compound, symmetry, case, theory, remark, result
Sc4PdIn3(110) slab, "P4/mmm, No. 123", film 4.6 angstroms in thickness, r2SCAN+D3(BJ), -, calculated band gap 0.00 eV
BaPtPdAl2, "Cmme, No. 67", -, r²SCAN, -, formation energy -0.86 eV per atom
In2NP, "Pmm2, No. 25", "Sb-on-N substitution (site 2 of 2), sublattice concentration 1/6", HISS+SOC, -, calculated HOMO-LUMO energy gap ΔE_HL 0.044 eV
LaAuZn2In(100) slab, "I-4m2, No. 119", film 6.5 angstroms in thickness, r²SCAN, -, average nearest-neighbor distance ⟨d_NN⟩ 2.673 Å; separation of the film's two opposite outermost atomic planes 4.496 Å; shortest interatomic distance 2.356 Å
Cu3Zn, "I4/mmm, No. 139", "Au-on-Cu substitution (site 2 of 2), sublattice concentration 1/24", HSE, -, density of states N(E) averaged over approximately E_F ± 0.4 eV 0.216 states/eV per atom
CuIn2AsS2(100) slab, "I-4m2, No. 119", film 4.1 angstroms in thickness, rev-vdW-DF2, -, calculated smallest valence-to-conduction band gap at the same k-point 0.791 eV
BaCuF6, "R-3m, No. 166", -, HSE, -, maximum spin magnetic moment on a single atom 0.808 μ_B
Sn3Ge8Si3, "Cm, No. 8", "Al-on-Ge substitution (site 5 of 8), sublattice concentration 1/16", r²SCAN, -, unit-cell parameter a 13.65 Å; lattice parameter b 4.075 Å; length of lattice vector c 12.42 Å; mean distance between the dopant and its 4 nearest neighbours 2.486 Å; per-atom volume change ΔV/V_0 0.137 %
SnGe2Si3N8, "R3m, No. 160", "Bi-on-Ge substitution (4-fold site), sublattice concentration 1/4", DD-RSH-CAM, -, calculated HOMO-LUMO energy gap ΔE_HL 0.440 eV; total spin magnetic moment of the cell 1 μ_B; maximum spin magnetic moment on a single atom 0.338 μ_B
AgMnSe2(10-10) slab, "P-3m1, No. 164", film 6.5 angstroms in thickness, r²SCAN, -, density of states N(E) averaged over approximately E_F ± 0.2 eV 0.351 states/eV per atom; spin polarization near the Fermi level 99.49 %; maximum spin magnetic moment on a single atom 4.130 μ_B
NiCuTe, "F-43m, No. 216", "neutral Ni self-interstitial, 24-atom cell, μ_i = μ_i(pure element)", r²SCAN, -, energy of formation 0.78 eV
Mg4YCu, "Cmmm, No. 65", "Pb-on-Mg substitution (site 2 of 6), sublattice concentration 1/32", DFT-LDA, doubtful: it includes the strain energy of another functional's geometry, ΔE_sub -0.80 eV